Computed values

Crystal; Symmetry; Method; Remark; ΔEf [eV per atom]
Al4Sb3As; P-43m; PBE+SOC; doubtful: it includes the strain energy of another functional's geometry; -0.3
GaIn3Te4; #121; LDA; doubtful: it includes the strain energy of another functional's geometry; -0.2
BiPbSbSn; #160; GGA-PBE; -; 0.1
NaLaVO4; I4mm; GGA-PBE; -; -2.7
Se10Sn4Zr; #164; rVV10; doubtful: it includes the strain energy of another functional's geometry; -0.5
Ag3Ni; #221; LAK; doubtful: it includes the strain energy of another functional's geometry; 0.3
ScBiTi2O6; P4/mmm; GGA-PBE; doubtful: it includes the strain energy of another functional's geometry; -2.4
AsCa2; #139; PBE+D3; doubtful: it includes the strain energy of another functional's geometry; -1.0